Computed values

Task: estimate the r2SCAN meta-GGA result for Au3Ca4Sb (I4/mmm).
Answer: nearest-neighbour bond length d(Ca–Au) 3.11 Å and nearest-neighbour bond length d(Ca–Sb) 3.21 Å

Task: estimate the r2SCAN meta-GGA result for Sc3Se (Pnma).
Answer: nearest-neighbour bond length d(Sc–Se) 2.71 Å

Q: What does r²SCAN+U give for NaMnScF6 (P42nm)?
A: The nearest-neighbour bond length d(Sc–F) is 2.02 Å, the nearest-neighbour bond length d(Mn–F) is 2.11 Å and the nearest-neighbour bond length d(Na–F) is 2.22 Å.

Q: What does r²SCAN+U give for BaCl6CsU (P-31c)?
A: The nearest-neighbour bond length d(U–Cl) is 2.78 Å, the nearest-neighbour bond length d(Ba–Cl) is 3.07 Å and the nearest-neighbour bond length d(Cs–Cl) is 3.52 Å.

Q: What does r2SCAN meta-GGA give for Y3ScS4 (Cmmm)?
A: The nearest-neighbour bond length d(Sc–S) is 2.67 Å and the nearest-neighbour bond length d(Y–S) is 2.73 Å.

Task: estimate the r2SCAN meta-GGA result for MgP2Pt2Y (P63/mmc).
Answer: nearest-neighbour bond length d(Pt–P) 2.35 Å, nearest-neighbour bond length d(Mg–Pt) 2.83 Å and nearest-neighbour bond length d(Y–P) 2.95 Å

Task: estimate the r2SCAN meta-GGA result for AlCSiY2 (P21/m).
Answer: nearest-neighbour bond length d(Al–C) 1.93 Å, nearest-neighbour bond length d(Y–C) 2.37 Å and nearest-neighbour bond length d(Al–Si) 2.42 Å

Q: What does r2SCAN meta-GGA give for gamma1-Al8Cr5 (I-43m)?
A: The nearest-neighbour bond length d(Cr–Al) is 2.59 Å.

Task: estimate the r²SCAN+rVV10 result for Cu3P5Sr6 (P42mc).
Answer: nearest-neighbour bond length d(Cu–P) 2.13 Å and nearest-neighbour bond length d(Sr–P) 2.87 Å

Q: What does r2SCAN meta-GGA give for CoPRu (F-43m)?
A: The nearest-neighbour bond length d(Co–P) is 2.31 Å and the nearest-neighbour bond length d(Ru–P) is 2.31 Å.

Task: estimate the r²SCAN+U result for CoCrMnO4 (Imma).
Answer: nearest-neighbour bond length d(Co–O) 1.94 Å, nearest-neighbour bond length d(Cr–O) 1.99 Å and nearest-neighbour bond length d(Mn–O) 2.00 Å

Q: What does r2SCAN meta-GGA give for Co2CsS2 (I4/mmm)?
A: The nearest-neighbour bond length d(Co–S) is 2.34 Å and the nearest-neighbour bond length d(Cs–S) is 3.51 Å.

Q: What does r2SCAN meta-GGA give for Mo5Ti4V2 (P-1)?
A: The nearest-neighbour bond length d(V–Mo) is 2.58 Å and the nearest-neighbour bond length d(Ti–Mo) is 2.59 Å.

Task: estimate the r²SCAN+rVV10 result for C8H3F2MnO5 (P21/c).
Answer: nearest-neighbour bond length d(H–C) 1.08 Å, nearest-neighbour bond length d(C–O) 1.14 Å, shortest C–C bond length 1.33 Å, nearest-neighbour bond length d(C–F) 1.38 Å and nearest-neighbour bond length d(Mn–C) 1.81 Å

Task: estimate the r2SCAN meta-GGA result for SrMgAl (Imma).
Answer: nearest-neighbour bond length d(Mg–Al) 3.05 Å and nearest-neighbour bond length d(Sr–Al) 3.52 Å

Q: What does r2SCAN meta-GGA give for ordered NbCuGe0.5Si0.5 (P4mm)?
A: The nearest-neighbour bond length d(Cu–Si) is 2.38 Å, the nearest-neighbour bond length d(Cu–Ge) is 2.45 Å and the nearest-neighbour bond length d(Nb–Si) is 2.61 Å.

Q: What does r2SCAN meta-GGA give for AlAu7Zn2 (C2/c)?
A: The nearest-neighbour bond length d(Au–Al) is 2.61 Å and the nearest-neighbour bond length d(Au–Zn) is 2.64 Å.

Task: estimate the r2SCAN meta-GGA result for La4O7Pd (C2/m).
Answer: nearest-neighbour bond length d(Pd–O) 2.03 Å and nearest-neighbour bond length d(La–O) 2.30 Å

Task: estimate the r2SCAN meta-GGA result for Al4CoPtRh2 (R-3m).
Answer: nearest-neighbour bond length d(Co–Al) 2.49 Å, nearest-neighbour bond length d(Rh–Al) 2.53 Å and nearest-neighbour bond length d(Pt–Al) 2.61 Å

Q: What does r2SCAN meta-GGA give for Fe4Pt5Zn (P4/mmm)?
A: The nearest-neighbour bond length d(Fe–Pt) is 2.67 Å and the nearest-neighbour bond length d(Pt–Zn) is 2.67 Å.

Task: estimate the r²SCAN+rVV10 result for F2HgITl (P21/m).
Answer: nearest-neighbour bond length d(Hg–F) 2.21 Å, nearest-neighbour bond length d(Tl–F) 2.54 Å and nearest-neighbour bond length d(Hg–I) 2.68 Å

Q: What does r2SCAN meta-GGA give for Ag3InSr (Imma)?
A: The shortest Ag–Ag bond length is 2.71 Å, the nearest-neighbour bond length d(Ag–In) is 2.84 Å and the nearest-neighbour bond length d(Sr–Ag) is 3.33 Å.

Q: What does r²SCAN+U give for NaSrPuCl6 (P-31c)?
A: The nearest-neighbour bond length d(Pu–Cl) is 2.74 Å, the nearest-neighbour bond length d(Na–Cl) is 2.79 Å and the nearest-neighbour bond length d(Sr–Cl) is 2.92 Å.

Task: estimate the r²SCAN+rVV10 result for At6VZr (P-31m).
Answer: nearest-neighbour bond length d(V–At) 2.92 Å and nearest-neighbour bond length d(Zr–At) 2.96 Å